First-principles data

crystal, case, functional, average nickel–oxygen bond length [Å], average nickel–nitrogen bond length [Å], intermolecular d_min(O···H) [Å], intermolecular d_min(C···H) [Å], min. intermol. C-C dist. [Å], intermolecular d_min(Ni···C) [Å]
solid Ni(thd)2(phen), "molecular crystal, space group P-1, 2 formula units per primitive cell, an ordered model of a disordered crystal", rev-vdW-DF2, 2.023, 2.044, 2.28, 2.59, 3.24, 4.33